Computed values

- YCuP (I41md), (110) surface, 6.9 Å film: r2SCAN+SOC surface energy σ 1.43 J m⁻²
- CsClF₂(001) surface (Pnnm), 9.7 Å thick layer: HSE06 surface energy σ 0.12 J m⁻²
- RuPtAl₄(112̄0) surface (R3̄m), 6.2 Å thick layer: r2SCAN surface energy σ 1.45 J m⁻²
- V2TiMoO8 (Immm), (001) surface, 9.8 Å film: CHGNet 0.3.0 (machine-learned potential) surface energy σ 0.44 J m⁻²
- Mn₃Co(110) surface (Fm3̄m), 6.0 Å thick layer: HSE06 (remark: doubtful: it includes the strain energy of another functional's geometry) surface energy σ 1.31 J m⁻²
- In₄SnTe₅(100) surface (I4/mmm), 8.8 Å thick layer: PBEsol surface energy σ 0.33 J m⁻²
- In₂AlSb₃(001) surface (Pmmn), 10.5 Å thick layer: WC (remark: doubtful: it includes the strain energy of another functional's geometry) surface energy σ 0.43 J m⁻²
- Sc₂InN(001) surface (Cmcm), 6.7 Å thick layer: PET-OMAD-S (machine-learned potential) surface energy σ 1.09 J m⁻²
- NaBeP(100) surface (P4/nmm), 13.1 Å thick layer: sX-LDA (remark: doubtful: it includes the strain energy of another functional's geometry) surface energy σ 0.69 J m⁻²
- MgRuIrSn(110) surface (F4̄3m), 8.9 Å thick layer: PET-OMat-S (machine-learned potential) surface energy σ 1.58 J m⁻²
- Y₂Cu₂Ga(110) surface (Cmmm), 11.6 Å thick layer: HSE06 (remark: doubtful: it includes the strain energy of another functional's geometry) surface energy σ 1.28 J m⁻²
- zirconium pyrophosphate (ZrP₂O₇) (Pnnm), (001) surface, 10.9 Å thick layer: r2SCAN surface energy σ 1.19 J m⁻²
- MgY3Ir2RhZn2 (Amm2), (010) surface, 12.3 Å film: HSE06 (remark: doubtful: it includes the strain energy of another functional's geometry) surface energy σ 1.42 J m⁻²
- Sn₂HgS₃(100) surface (I4/mmm), 3.9 Å thick layer: r2SCAN surface energy σ 0.15 J m⁻²
- HfRuSi(010) surface (Pnma), 6.1 Å thick layer: r2SCAN surface energy σ 2.61 J m⁻²
- La₅Zn₄Al(110) surface (P4/mmm), 10.4 Å thick layer: PET-OMat-S (machine-learned potential) surface energy σ 0.64 J m⁻²
- ZrMoGe(100) surface (Pnma), 14.0 Å thick layer: LDA (remark: doubtful: it includes the strain energy of another functional's geometry) surface energy σ 2.94 J m⁻²
- NiCuAl₃(112̄0) surface (R3m), 5.5 Å thick layer: PBEsol surface energy σ 1.49 J m⁻²
- BeCdO₂(110) surface (I4̄2d), 6.5 Å thick layer: PBEsol surface energy σ 1.03 J m⁻²
- W₅Mo(100) surface (C2/m), 14.2 Å thick layer: PET-OMAD-S (machine-learned potential) surface energy σ 4.29 J m⁻²
- MgYPd2 (P4/mmm), (110) surface, 9.5 Å film: PET-OMat-S (machine-learned potential) surface energy σ 0.92 J m⁻²
- rutile (titanium dioxide), (110) surface, 6.5 Å thick layer: Buckingham (force field) surface energy σ 1.72 J m⁻² [experimental value: TiO2 (rutile, P42/mnm): mean surface energy = 2.2 J/m² (calorimetry)]
- Hf2NbCN2 (I4mm), (100) surface, 9.5 Å film: rev-vdW-DF2 (remark: doubtful: it includes the strain energy of another functional's geometry) surface energy σ 3.24 J m⁻²
- Sc₃PdO(100) surface (I4/mcm), 12.1 Å thick layer: r2SCAN surface energy σ 1.46 J m⁻²
- silver fluoride (AgF) (P6₃/mmc), (101̄0) surface, 7.9 Å thick layer: LDA (remark: doubtful: it includes the strain energy of another functional's geometry) surface energy σ 0.49 J m⁻²
- Mg₄Rh₅Ge(110) surface (P4/mmm), 4.3 Å thick layer: r2SCAN surface energy σ 1.60 J m⁻²
- La₃GeN(100) surface (P4/mbm), 7.0 Å thick layer: PET-OMat-S (machine-learned potential) surface energy σ 0.48 J m⁻²
- ZrTe2 (C2/m), (010) surface, 7.7 Å film: vdW-DF3-opt1 (remark: doubtful: it includes the strain energy of another functional's geometry) surface energy σ 1.03 J m⁻²
- CoWP₂(112̄0) surface (P6₃/mmc), 8.2 Å thick layer: PBEsol surface energy σ 2.60 J m⁻²
- Zr₆C₃O₂(110) surface (C2/m), 9.4 Å thick layer: PBEsol surface energy σ 2.68 J m⁻²
- Ga₃AlSeTe₅(010) surface (Cm), 4.1 Å thick layer: r2SCAN+rVV10 surface energy σ 0.36 J m⁻²
- Ag₂ClBr(010) surface (Fmm2), 5.9 Å thick layer: LAK (remark: doubtful: it includes the strain energy of another functional's geometry) surface energy σ 0.17 J m⁻²